When Rb2Ti2O5 (rubidium dititanate) (C2/m, No. 12) is calculated with r2SCAN+U, the calculated bandgap is 4.1 eV.